First-principles data

When AlNi2V (P4/mmm) (+1% equibiaxial strain in (001)) is calculated with DFT (PBEsol), the lowest optical phonon at the zone centre (negative if imaginary) is 169.3 cm⁻¹.
When OsSrF6 (R-3m) is calculated with r2SCAN meta-GGA, the net moment is 0.2 μB/atom.
When NiIr7 (Fm-3m) is calculated with WC (remark: doubtful: the smearing may have much effect on the result), the net moment is 0.2 μB/atom.
We ran HSE06 hybrid DFT on face-centered cubic cobalt and found that its net moment is 1.8 μB/atom. In experiments on it, the saturation moment per atom is 1.7 μB (fcc, bulk phase value).
When IrMnSc (Imma) is calculated with DFT (PBEsol), the net moment is 0.0 μB/atom.
We ran MACE-MPA-0 (machine-learned potential) on SnGa3Ag2Sc6 (I4mm) and found that its bulk modulus is 68 GPa.
We ran DFT (PBEsol) on Al2Au5Ca2 (P4/mmm) and found that its energy of formation is -0.6 eV/atom.
We ran DFT (PBEsol) on NiCo3Fe3Mn (P4mm) and found that its energy of formation is 0.0 eV/atom.
When Sc5Ga3N8 (Cmmm) is calculated with DFT (PBEsol), the hole mass (harmonic mean over directions) is 0.297 m_e and the energy relative to the P2/m order is 11.76 meV/atom.
When Ni6CoMn (Pmm2) ([001] axis strained uniaxially by +0.75%) is calculated with DFT (PBEsol), the lattice constant a is 4.004 Å, the lattice constant b is 4.920 Å, the lattice constant c is 4.321 Å, the density is 9.092 g/cm³, the mean distance to the nearest neighbour is 2.435 Å and the shortest distance from Co to its first shell of neighbours is 2.445 Å.
We ran DFT (PBEsol) on Cu2Co2Hf3 (I4/mmm) (at p = 3 GPa) and found that its density of states within about 0.2 eV of the Fermi level is 0.833 states/eV per atom and its spin polarisation near the Fermi level is -27.89 %.
We ran HSE06 hybrid DFT on RuPd3Ir2Si3 (Cm) and found that its calculated band gap is 0.0 eV.